Calculations on the (20-1) face of Rh7Bi4S4 (C2/m, No. 12) (terminated by 2 Rh, with Bi beneath) with DFT (r2SCAN) yield a work function of 4.1 eV.

Calculations on the (010) surface of Mo2Ir3B5 (Imm2) (ending in Ir over Mo) with DFT (r2SCAN) yield a work function of 4.6 eV.

With DFT (r2SCAN), we obtain for the (111) face of half-Heusler MnNiSb (Sb-terminated, with Ni beneath) a work function of 4.8 eV.

With DFT (r2SCAN), we obtain for the (100) face of trinickel silicide (Pm-3m, No. 221) (NiSi-terminated, with 2 Ni beneath) a work function of 4.5 eV.